MACE-MPA-0 (machine-learned potential) predicts that the (110) surface of In2SbSe (P4/mmm) (14.8 Å film) has a surface formation energy of 0.2 J m-2.
EAM (force field) predicts that the (110) surface plane of L10 NiFe (3.5 Å thin film) has a surface formation energy of 1.7 J m-2.
DFT-PBEsol gives the (010) surface plane of CaAs2 (P21/m, #11) (7.5 Å thin film) a surface formation energy of 0.7 J m-2.
DFT-r2SCAN predicts that the (110) surface plane of IrIn2 (Fm-3m, #225) (4.5 Å thin film) has a surface formation energy of 1.1 J m-2.
DFT-r2SCAN predicts that the (001) surface plane of TlZnCl3 (C2/m, #12) (9.7 Å thin film) has a surface formation energy of 0.1 J m-2.
DFT-r2SCAN gives the (100) surface of Zr2Rh2Au (P4/mbm) (11.0 Å film) (remark: doubtful: the cells may differ in a second way, such as a distortion that only some of them made, so their differences needn't come from the stated change) a surface formation energy of 1.9 J m-2.
DFT-HSE06 predicts that the (10-10) surface plane of TaNbN2 (P-62m, #189) (10.3 Å thin film) (remark: doubtful: it includes the strain energy of another functional's geometry) has a surface formation energy of 3.5 J m-2.
DFT-PBEsol gives the (110) surface plane of Co2PdAl3 (P4/mmm, #123) (7.9 Å thin film) a surface formation energy of 2.2 J m-2.
HISS gives the (001) surface plane of CoGa2 (Cmcm, #63) (22.4 Å thin film) (remark: doubtful: it includes the strain energy of another functional's geometry) a surface formation energy of 1.5 J m-2.
SevenNet-l3i5 (machine-learned potential) predicts that the (110) surface of Mn2CoAl (P4mm) (6.0 Å film) has a surface formation energy of 1.8 J m-2.
DFT-PBEsol gives the (010) surface plane of LaSb2 (lanthanum diantimonide) (P21/c, #14) (10.9 Å thin film) a surface formation energy of 0.7 J m-2.
DFT-PBEsol predicts that the (101) surface plane of Y3Ge2 (P4/mbm, #127) (7.3 Å thin film) has a surface formation energy of 1.5 J m-2.
WC predicts that the (11-20) surface of GeHfO3 (R3m) (11.5 Å film) (remark: doubtful: it includes the strain energy of another functional's geometry) has a surface formation energy of 1.0 J m-2.
DFT-r2SCAN predicts that the (010) surface plane of TiAl5 (C2/m, #12) (12.8 Å thin film) has a surface formation energy of 0.9 J m-2.
DFT-r2SCAN predicts that the (11-20) surface of LaAuO (R-3m) (8.1 Å film) has a surface formation energy of 0.7 J m-2.
DFT-HSE06 predicts that the (010) surface plane of Ba5Bi2O2 (C2/m, #12) (11.1 Å thin film) has a surface formation energy of 0.4 J m-2.
r²SCAN-L predicts that the (100) surface plane of Tl5Br4I (C2/m, #12) (20.3 Å thin film) (remark: doubtful: it includes the strain energy of another functional's geometry) has a surface formation energy of 0.2 J m-2.
r²SCAN+SOC predicts that the (100) surface plane of YNbSi (P4/nmm, #129) (13.9 Å thin film) has a surface formation energy of 1.9 J m-2.
DFT (LDA) gives the (100) surface plane of VCr8 (I4/mmm, #139) (17.0 Å thin film) (remark: doubtful: it includes the strain energy of another functional's geometry) a surface formation energy of 4.4 J m-2.
PET-OMat-S (machine-learned potential) predicts that the (001) surface plane of CoPTe (P213, #198) (11.5 Å thin film) has a surface formation energy of 0.7 J m-2.
DFT-PBEsol gives the (10-10) surface plane of RuIr2Co2 (P-3m1, #164) (9.2 Å thin film) a surface formation energy of 3.2 J m-2.
DFT-PBEsol gives the (10-10) surface of FrMnBr3 (P63/mmc) (6.6 Å film) (remark: not the ground state) a surface formation energy of 0.1 J m-2.
DFT-PBEsol gives the (100) surface plane of NbPd2 (I4/mmm, #139) (8.4 Å thin film) a surface formation energy of 2.6 J m-2.
DFT-r2SCAN gives the (001) surface plane of Pt5Cu6Zn (Immm, #71) (5.7 Å thin film) a surface formation energy of 1.9 J m-2.